Computed values

Calculations on gas-phase negative ion formation via e⁻ + SnHI2 → SnHI + I⁻ with CCSD(T)//ωB97X-D3(BJ) (remark: not checked against measurements) yield a thermochemical threshold energy at 0 K of -1.65 eV.
Calculations on Bi ad-cluster of 6 atoms on Si(111) with full H termination, one H to each top Si atom (most stable configuration found, no reaction with the surface) with rev-vdW-DF2 (remark: the same calculation in r2SCAN+rVV10 missed its lab check; rests on an intact structure that is metastable against reacting with the surface) yield a binding energy per atom against isolated adatoms (positive if bound) of 2.11 eV and an energy to detach one atom as an isolated adatom of 2.60 eV.
With TASK on r2SCAN+rVV10 geometries, we obtain for a Mo(110)/m-ZrO2(001) (P21/c)/Mo(110) capacitor under short-circuit boundary conditions (8 cation planes thick, clamped to the polar phase's lattice, twofold axis a along the polar phase's long axis, bcc Mo strained to fit the film, abrupt single-domain model) (remark: the same calculation in HSE06 missed its lab check) an electron barrier (mean of both interfaces) of 1.25 eV and a hole barrier (mean of both interfaces) of 3.70 eV.
Calculations on the reaction Ru(dmbd)(CO)3 → Ru(dmbd)(CO)2* + CO* (Ru(dmbd)(CO)3 = tricarbonyl(2,3-dimethylbutadiene)ruthenium) at a full inhibitor layer of ethanol (bound by EtOH → C2H5O* + ½ H2; 4.7 per nm²), less one molecule per cell, on clean Cu(111) (1.48 nm² of surface per supercell) with rev-vdW-DF2//r2SCAN+rVV10 (remark: not checked against measurements; an unconfirmed saddle; the inhibitors move aside, over an unknown barrier; the top may be a constrained point on the way into the layer) yield a transition-state energy (relative to the separated reactants) of 0.38 eV and an activation barrier (from the adsorbed state) of 0.92 eV.